First-principles data

Formula & Theory & net spin moment [μB per atom] \\
\hline
kotoite-type Ni3(BO3)2 & HSE06 & 0.00 \\